According to r²SCAN + transition-state theory, H at an interstitial site in amorphous In-Y oxide (In:Y = 5:1 at. ratio) (averaged over sites) (remark: a learned potential made the glass; not checked against measurements; in r2SCAN it would probably ionise first at some sites) has a log10 hopping rate [s⁻¹], easiest (lowest-Ea) H hop among metals, charge -1, 100 °C of 2.1, a log10 hopping rate [s⁻¹], easiest (lowest-Ea) H hop among metals, charge -1, 250 °C of 5.2 and a log10 hopping rate [s⁻¹], easiest (lowest-Ea) H hop among metals, charge -1, 400 °C of 6.9.
According to r²SCAN + transition-state theory, Cl_i in a-In-Ga-Zn-O (In:Ga:Zn = 1:2:1) (averaged over sites) (remark: a learned potential made the glass; not checked against measurements; a lower hop is often missed; one hop doesn't show how mobile it is) has a decimal logarithm of the per-second rate for Cl hopping to another site over the lowest barrier, charge -1, at 100 °C of -4.7, a decimal logarithm of the per-second rate for Cl hopping to another site over the lowest barrier, charge -1, at 250 °C of 0.3 and a decimal logarithm of the per-second rate for Cl hopping to another site over the lowest barrier, charge -1, at 400 °C of 3.1.
At the HSE06 (relaxed in HSE06) + transition-state theory with r²SCAN prefactors level, interstitial H in amorphous Sn-Zn oxide (Sn:Zn = 1:2) (mean over sites) (remark: a learned potential made the glass; not checked against measurements; only 6 of 18 sites gave a value; in r2SCAN it would probably ionise first at some sites) shows a log10 k_hop(100 °C) in s⁻¹, minimum-Ea transfer of H from a metal cation to a lattice oxygen giving OH, charge state -1 of 3.1, a log10 k_hop(250 °C) in s⁻¹, minimum-Ea transfer of H from a metal cation to a lattice oxygen giving OH, charge state -1 of 6.1 and a log10 k_hop(400 °C) in s⁻¹, minimum-Ea transfer of H from a metal cation to a lattice oxygen giving OH, charge state -1 of 7.7.
At the HISS + transition-state theory with r²SCAN prefactors level, H_i in a-In-Ga-Zn-O (In:Ga:Zn = 2:1:2) (averaged over sites) (remark: a learned potential made the glass; not checked against measurements; in r2SCAN it would probably ionise first at some sites) shows a log10 hopping rate [s⁻¹], easiest (lowest-Ea) H hop among metals, charge -1, 100 °C of 1.3 and a log10 hopping rate [s⁻¹], easiest (lowest-Ea) H hop among metals, charge -1, 250 °C of 4.7.
At the HSE06 (relaxed in HSE06) + transition-state theory with r²SCAN prefactors level, H_i in a-In-Sn-Zn-O (In:Sn:Zn = 1:1:1) (averaged over sites) (remark: a learned potential made the glass; not checked against measurements; in r2SCAN it would probably ionise first at some sites; a larger cell would probably lower r2SCAN's barrier at some sites) shows a log10 hopping rate [s⁻¹], easiest (lowest-Ea) H hop among metals, charge -1, 100 °C of 0.6, a log10 hopping rate [s⁻¹], easiest (lowest-Ea) H hop among metals, charge -1, 250 °C of 4.2 and a log10 hopping rate [s⁻¹], easiest (lowest-Ea) H hop among metals, charge -1, 400 °C of 6.3.
At the r²SCAN + transition-state theory level, (N2)_i in amorphous In–Ga–Zn–O (In:Ga:Zn = 3:2:1) (averaged over sites bordering voids) (remark: a learned potential made the glass; not checked against measurements; a lower hop is often missed; one hop doesn't show how mobile it is) shows a log10 of the lowest-barrier hop's rate per second, charge 0, N2 moving to another site, at 100 °C of -8.9, a log10 of the lowest-barrier hop's rate per second, charge 0, N2 moving to another site, at 250 °C of -2.9 and a log10 of the lowest-barrier hop's rate per second, charge 0, N2 moving to another site, at 400 °C of 0.4.
According to HSE06 + transition-state theory with r²SCAN prefactors, F_i in a-In-Ga-Zn-O (In:Ga:Zn = 1:1:2) (averaged over sites) (remark: a learned potential made the glass; not checked against measurements; a lower hop is often missed; one hop doesn't show how mobile it is) has a decimal logarithm of the per-second rate for F hopping to another site over the lowest barrier, charge -1, at 100 °C of -2.1, a decimal logarithm of the per-second rate for F hopping to another site over the lowest barrier, charge -1, at 250 °C of 2.2 and a decimal logarithm of the per-second rate for F hopping to another site over the lowest barrier, charge -1, at 400 °C of 4.5.
According to DD-PBE0 + transition-state theory with r²SCAN prefactors, single hydrogen atom at an oxygen vacancy site in amorphous In-Hf-Zn oxide, cation ratio In:Hf:Zn = 3:1:2 (averaged over sites) (remark: a learned potential made the glass; not checked against measurements) has a log10 k_hop(100 °C) in s⁻¹, minimum-Ea transfer of H from a metal cation to a lattice oxygen giving OH, charge state +1 of -4.2, a log10 k_hop(250 °C) in s⁻¹, minimum-Ea transfer of H from a metal cation to a lattice oxygen giving OH, charge state +1 of 0.8 and a log10 k_hop(400 °C) in s⁻¹, minimum-Ea transfer of H from a metal cation to a lattice oxygen giving OH, charge state +1 of 3.6.